Calculated properties

electron-impact ion-pair formation from gas-phase POF giving PO⁺ and F⁻ was studied in ωB97M-V//ωB97X-D3(BJ) (remark: not checked against measurements), where its thermochemical reaction threshold ΔE(0 K) equals 10.64 eV. an additional indium atom in the amorphous Si3N4 matrix (midgap Fermi level) was studied in DD-PBE0 on r²SCAN geometries (remark: not checked against measurements; a learned potential made the glass; the guest binds to a flaw of the glass in some cells), where its preferred charge state equals 1 e. O-site As in wurtzite zinc(II) oxide (-1 charge state, excluding phonon scattering by free carriers, isotropic average) was studied in r²SCAN + T-matrix and Boltzmann transport (remark: this method missed its lab check on dopants that give free carriers; the defect's scattering is probably a little low), where its κ_lat(300 K) at a defect concentration of 1×10¹⁷ cm⁻³ equals 48.0 W/(m K), its 300 K lattice thermal conductivity at a defect density of 1E18 cm-3 equals 47.4 W/(m K), its lattice thermal conductivity (LTC) with 1 × 10^19 defects/cm^3 at T = 300 K equals 42.8 W/(m K), its phonon thermal conductivity at 300 K and a defect density of 1 × 10²⁰ cm⁻³ equals 28.0 W/(m K) and its phononic thermal conductivity at 300 K with 1 × 10²¹ defects per cubic centimetre equals 11.7 W/(m K). The reaction Ru(dmbd)(CO)3 → Ru(dmbd)(CO)2* + CO* (Ru(dmbd)(CO)3 = tricarbonyl(2,3-dimethylbutadiene)ruthenium) at a full inhibitor layer of butanal (bound by butanal → C4H7O* + ½ H2; 3.8 per nm²), less one molecule per cell, on clean (0001) facet of Ru (1.57 nm² of surface per supercell) was studied in optB88-vdW//r²SCAN+rVV10 (remark: not checked against measurements; the inhibitors move aside, over an unknown barrier), where its reaction energy before product desorption, relative to the separated reactants equals -2.53 eV. the gas-phase DEA reaction e⁻ + BF → B + F⁻ was studied in PBE0-D3(BJ)//ωB97X-D3(BJ) (remark: not checked against measurements), where its thermochemical reaction threshold ΔE(0 K) equals 4.45 eV. a T-phase (P42/nmc) Hf0.5Zr0.5O2 (100) film with 8 layers of metal ions and vacuum on both sides ((hkl) in the 3.6 × 3.6 × 5.2 Å cell setting, Hf/Zr ordered in alternate planes, 2×1 in-plane supercell, no adsorbates) was studied in r²SCAN+rVV10 (remark: not checked against measurements; it may have no barrier to the lower form; only metastable), where its avg. cation Bader charge, cation layer no. 7 from higher-vacuum-level surface equals 2.65 e and its avg. cation Bader charge, cation layer no. 8 from higher-vacuum-level surface equals 2.60 e. The ligand transfer F* + Al(CH3)3 → CH3* + AlF(CH3)2, which hands CH3 to a top Al atom (originally bonded to 4 F and 2 O) on amorphous AlOF (periodic surface cell, 1.39 nm² in area) was studied in r²SCAN+rVV10 (remark: one site of one small amorphous model; the starting site has a lower form), where its new C–Al bond length in the product equals 1.93 angstrom. Within a collision-limit estimate on r²SCAN-D4//PBE0-D3(BJ), the gas-phase reaction InCl2(hmds) → InCl2 + hmds (hmds: bis(trimethylsilyl)amido) (remark: not checked against measurements) is found to have an upper-bound log10 k(p→∞) at 200 °C, with k in s⁻¹ of -12.0, an upper-bound log10 k(p→∞) at 300 °C, with k in s⁻¹ of -6.3 and an upper-bound log10 k(p→∞) at 400 °C, with k in s⁻¹ of -2.3. Within DFT (r2SCAN), P-site O in cubic boron phosphide (charge state +1) is found to have a distance between O and its 3 nearest B neighbours of 1.67 angstrom, an O–B stretching force constant for the 3 nearest B neighbors of 0.5 eV/Å², a d(O–B) for the 4th nearest B atom of 2.68 angstrom and a bond-stretching force constant k between O and its 4th closest B atom of -1.5 eV/Å². Within B2GP-PLYP-D3(BJ)//ωB97X-D3(BJ), V⁺ production in the gas phase through e⁻ + VCl → V⁺ + Cl + 2e⁻ (remark: not checked against measurements) is found to have a thermochemical reaction threshold ΔE(0 K) of 10.86 eV. the reaction NbI5(g) + 9/2 SiH3CH3(g) → NbSi2(s) + 5/2 SiI2(g) + 27/4 H2(g) + 9/2 CH3(g) was studied in rev-vdW-DF2 (remark: this method missed its lab check, putting depositions too far uphill), where its electronic energy of reaction equals 11.01 eV, its Gibbs free energy change at 200 °C for gaseous reactants and products each at 1 bar equals 5.00 eV, its Gibbs free energy change at 300 °C for gaseous reactants and products each at 1 bar equals 3.93 eV and its Gibbs free energy change at 400 °C for gaseous reactants and products each at 1 bar equals 2.84 eV. CH3CHCH2(a) → CH2CHCH2(a) + H(a) on the Mo(321) facet was studied in harmonic transition-state theory on r²SCAN+rVV10//rev-vdW-DF2 (remark: the same calculation in rev-vdW-DF2 missed its lab check on barriers), where its base-10 logarithm of the forward reaction rate constant in s⁻¹ at 200 °C equals 10.2, its base-10 logarithm of the forward reaction rate constant in s⁻¹ at 300 °C equals 10.7, its base-10 logarithm of the forward reaction rate constant in s⁻¹ at 400 °C equals 11.1, its log₁₀(k_−1/s⁻¹), reverse step, per site with θ = 1 for each reacting adsorbate, T = 300 °C equals 2.0 and its log10 of the fraction of gas-phase collisions with the surface that lead to reaction at 300 °C equals 0.0. An O atom (bonded to 2 In and 1 Ga; 2.78 Å from the defect) at interstitial H (charge +1; as a hydroxyl; nearest metals Ga at 2.3 Å, Zn at 2.5 Å, In at 2.7 Å, Ga at 2.7 Å and Zn at 2.8 Å) in amorphous In-Ga-Zn-O (In:Ga:Zn = 2:1:1) was studied in LAK on r²SCAN geometries (remark: such values missed their lab check; a learned potential made the glass), where its ¹⁷O NMR quadrupolar coupling parameter C_Q equals 4.98 MHz. polar orthorhombic ZrO2 (No. 29) with Y on 6.25% of cation sites, filling adjacent cation planes perpendicular to the b axis one after another, and compensating vacancies on 1.56% of O sites (unclamped Zr30Y2O63 supercell, homogeneous polarization inversion that interconverts the polar and nonpolar layers) was studied in HSE06 on r²SCAN+rVV10 geometries, where its calculated energy gap (at the transition state) equals 5.23 eV. the reaction Rh(MeCp)(chd)* + O* → Rh(MeCp)* + cyclo[CH(O)CHCH2CH2CHCH]* on Rh(211) (chd: 1,3-cyclohexadiene) was studied in harmonic transition-state theory on optB88-vdW//rev-vdW-DF2 (remark: the same calculation in rev-vdW-DF2 missed its lab check on barriers; the barrier may be too low, as DFT didn't follow the whole path; a lower minimum lies just before the saddle; DFT didn't follow the whole path), where its lg(kf/s⁻¹) at 200 °C, site-normalised, unit coverages equals -2.4, its lg(kf/s⁻¹) at 300 °C, site-normalised, unit coverages equals 0.2 and its lg(kf/s⁻¹) at 400 °C, site-normalised, unit coverages equals 2.1. Ni_i diffusion in TiB2 (titanium diboride) in P6/mmm was studied in PBEsol on r²SCAN geometries (remark: not checked against measurements), where its migration barrier within the (001) plane equals 0.34 eV and its upper limit on the migration energy for diffusion in all three dimensions equals 1.40 eV. GaN in the flat-layer P6_3/mmc-type hexagonal structure (planarity imposed), with Ca on 16.7% and Ta on 8.33% of cation sites (σ = 0, single SQS configuration, Ga36Ca8Ta4N48) was studied in r²SCAN+rVV10, where its Q_Bader(Ga), mean equals 1.66 e, its Q_Bader(Ca), mean equals 1.43 e, its Q_Bader(Ta), mean equals 2.52 e and its Q_Bader(N), mean equals -1.69 e. Within r²SCAN with HSE06 band edges, Zr-site Ti in monoclinic zirconium dioxide in P21/c (remark: less sure for a partly filled d or f shell; a charge may not be stable; the host's gap may be too narrow; this method missed its lab check) is found to have a (−/2−) charge transition level above the VBM of 4.92 eV and a (−/2−) charge transition level below the CBM of 0.28 eV. the Si-terminated C54-TiSi2(111) surface with adsorbed cyclo[CH(SiI)CHCHCHCH] was studied in rev-vdW-DF2 (remark: this method missed its lab check; some starts fell apart, so it may be short-lived), where its energy of formation from HI(g), SiH4(g), CH4(g) and H2(g) equals 4.33 eV. Within PBE0-D3(BJ)//ωB97X-D3(BJ), the gas-phase protolysis TaCl5 + N2H4 → Ta(NH2NH)Cl4 + HCl (remark: the same calculation in ωB97M-V missed its lab check on activation energies) is found to have an enthalpy of the singlet transition state for step 1 of 2 relative to the separated reactants at 298 K of -15.3 kJ mol⁻¹. Within transition-state theory on r²SCAN+rVV10, the reaction O-H* + Hf(NEtMe)4 → O-Hf(NEtMe)3* + HNEtMe (Hf(NEtMe)4 = tetrakis(ethylmethylamido)hafnium) at a full inhibitor layer of bis(dimethylamino)dimethylsilane (bound by SiMe2(NMe2)2 + H* → SiC4H12N* + C2H7N; 1.7 per nm²), less one molecule per cell, on amorphous HfO2 surface bearing 6.7 OH groups per nm² (surface cell area 1.19 nm², p = 10 Pa) (remark: not checked against measurements; crowded by its periodic images; one patch of a glass that a learned potential made; other bonds change too; with estimated vibrations) is found to have a log10 of the site-normalized net reaction rate in s⁻¹ at 150 °C, with competing channels neglected of 4.1, a log10 of the site-normalized net reaction rate in s⁻¹ at 250 °C, with competing channels neglected of 4.1 and a log10 of the site-normalized net reaction rate in s⁻¹ at 350 °C, with competing channels neglected of 3.9. Within HSE06 (partly with r²SCAN force constants) + T-matrix, Zr on Al's site in zinc-blende AlAs in F-43m (charge +1) (remark: not checked against measurements; the defect's scattering is probably a little low; a weak resonance can come from the cell's size) is found to have a phonon-scattering resonance frequency f_res of 2.0 THz. Within RPBE//rev-vdW-DF2, the decomposition SiH2Cl2* → SiHCl2* + H* over Si-terminated IrSi(011), indexed with b < a < c (remark: the reactant is unbound in this method, so this means little) is found to have an energy barrier for the surface reaction from the adsorbed initial state of 0.13 eV. interstitial H near the interface of amorphous HfO2 on amorphous InGaZn4O7 (1.6 Å into the amorphous InGaZn4O7 from interface 2, bonded to 1 O at charge +1, bonded to 1 Hf + 2 Zn at charge -1) was studied in HISS (remark: one site in one model; one charge is only metastable; its depth differs with its charge; the same calculation in HSE06 missed its lab check), where its trap energy ET − EV for the +1/-1 transition, with respect to the a-InGaZn4O7 valence band equals 4.32 eV.